Simulation summary

| Formula | Case | Theory | Remark | Saddle-point energy with respect to the gaseous reactant [eV] |
|---|---|---|---|---|
| the reaction CH3CH2I* → CH2CH2I* + H* on Rh(111) precovered with 3.0 CH2CHCH2 per nm² | 1.01 nm² cell | r²SCAN+rVV10//rev-vdW-DF2 | the same calculation in rev-vdW-DF2 missed its lab check on clean surfaces' barriers; any barrier to entering the layer is left out; the slab's lower magnetic state isn't used | -0.24 |
| reaction Mo((CH3)3CN)2Cl2* → Mo((CH3)3CN)2Cl* + Cl* on Mo(110) precovered with 2.3 (CH3)3CN per nm² | supercell area of 1.75 nm² | rev-vdW-DF2 | this method missed its lab check on clean surfaces' barriers; the saddle has no imaginary mode on a rigid slab | -3.27 |
| reaction Ru(cymene)(chd)* → Ru(cyclo[C(CH(CH3)2)CHCHC(CH2)CHCH])(chd)* + H* on Ru(0001) precovered with 5.0 O per nm² | 1.59 nm² cell, chd: 1,3-cyclohexadiene, cymene: p-cymene | RPBE//rev-vdW-DF2 | any barrier to entering the layer is left out | 1.88 |
| the reaction Ir(EtCp)(chd)* → Ir(cyclo[C(CH2CH2)CHCHCHCH])(chd)* + H* on Ir(100) | chd: 1,3-cyclohexadiene | optB88-vdW//rev-vdW-DF2 | the same calculation in rev-vdW-DF2 missed its lab check | -0.90 |